| Crystal | Symmetry | System | Method | Result |
|---|---|---|---|---|
| SrTi6O13 | P-1 | - | r2SCANh | static dielectric constant 46.4 |
| Zn2SnSe4 | I-42m | - | hybrid DFT (HSE06) | calculated band gap 1.99 eV |
| Ti2GeO6 | P42/mnm | - | DFT (r2SCAN) | volume 10.1 Å³ per atom |
| Ni6SiAs | P4/mmm | - | DFT (r2SCAN) | bulk modulus 221 GPa |
| GeSi2Te6 | C2/c | - | r2SCAN+rVV10 | formation energy -0.01 eV per atom |
| chalcopyrite CaGeN2 | - | - | r2SCANh | electronic permittivity 4.95; lowest optical vibration at Γ 145 cm⁻¹; highest vibration at Γ, with the longitudinal shift 842 cm⁻¹ |
| Ba2TaO4 | I4/mmm | - | DFT (r2SCAN) | least plasma energy over polarisations 2.44 eV; ratio of the second-greatest to the greatest of the three principal plasma energies 1; share of sunlight that a flat surface absorbs 56 %; transmittance of daylight through a film 10 nm thick 95 %; plasmonic quality −ε1/ε2 at 633 nm 0.00; reflectance at 633 nm 15 % |
| Ti2V2C3 | C2/m | - | DFT (r2SCAN) | phonon-limited resistivity at 300 K 19.4 μΩ cm |
| Sr2Fe3Sb(PO4)6 | R3 | - | r2SCAN+rVV10, calibrated | isomer shift of ¹²¹Sb 8.98 mm/s |
| Y2Rh3Ga9 | Cmcm | (110) surface | DFT (r2SCAN) | surface energy 1.37 J/m² |
| Pt3Pb2Te2 | R-3m | - | DFT (r2SCAN) | magnetic moment 0.00 μB per atom |
| HoAu3Al7 | R-3c | - | DFT (PBEsol) | shear modulus 67 GPa; Young's modulus 168 GPa |